Within DFT (r2SCAN), ErPtAl [Pnma] is found to have a Fermi-level DOS including spin-orbit effects of 0.41 per eV per atom. monoclinic Sn4Pt2Sr3 [C2/m, no. 12] was studied in DFT (r2SCAN), where its Fermi-level DOS including spin-orbit effects equals 0.45 per eV per atom. trigonal Al2WV3C2 [P3m1, no. 156] was studied in DFT (r2SCAN), where its Fermi-level DOS including spin-orbit effects equals 0.52 per eV per atom and its cohesive energy with SOC equals 5.94 eV/atom. Y2NiSb2 [P63/mmc] was studied in DFT (r2SCAN), where its Fermi-level DOS including spin-orbit effects equals 0.20 per eV per atom. Within DFT (r2SCAN), tetragonal Sn2AuPdSr [P4/nmm, no. 129] is found to have a Fermi-level DOS including spin-orbit effects of 0.45 per eV per atom. monoclinic Cu4Pt2La3 [C2/m, no. 12] was studied in DFT (r2SCAN), where its Fermi-level DOS including spin-orbit effects equals 0.68 per eV per atom and its cohesive energy with SOC equals 4.76 eV/atom. orthorhombic Mo3WV [Cmcm, no. 63] was studied in DFT (r2SCAN), where its Fermi-level DOS including spin-orbit effects equals 0.42 per eV per atom. cubic Al28Ta [I-43m, no. 217] was studied in DFT (r2SCAN), where its Fermi-level DOS including spin-orbit effects equals 0.45 per eV per atom and its cohesive energy with SOC equals 3.68 eV/atom. hexagonal Ga3Ir2RhZr3 [P-62m, no. 189] was studied in DFT (r2SCAN), where its Fermi-level DOS including spin-orbit effects equals 0.49 per eV per atom. Within DFT (r2SCAN), tetragonal SnAlPt6 [P4/mmm, no. 123] is found to have a Fermi-level DOS including spin-orbit effects of 0.42 per eV per atom. tetragonal Sn4Cu3RhSr2 [P-4m2, no. 115] was studied in DFT (r2SCAN), where its Fermi-level DOS including spin-orbit effects equals 0.45 per eV per atom. tetragonal PtIr2Co [P4mm, no. 99] was studied in DFT (r2SCAN), where its Fermi-level DOS including spin-orbit effects equals 1.04 per eV per atom and its cohesive energy with SOC equals 5.62 eV/atom.